bixbyite indium oxide, Bi dopant on an In site, charge +1, spin 1/2, on the In site with 6 O at a mean 2.19 Å, about C2 symmetry, nucleus: In with 6 O at 2.12 to 2.26 Å, 3.42 Å from the atom with the most spin, mean of 2 alike
functional: DD-PBE0 on HSE06 geometries
remark: the sign means little, as η is near 1
e²Qq/h of ¹¹⁵In: -83.9 MHz